Computed values

We ran DFT-PBEsol on the (110) surface of BN in F-43m (10.3 Å film) and found that its electron affinity is 4.27 eV. Measurements on BN (cubic, F-43m) find an electron affinity of -0.3 eV.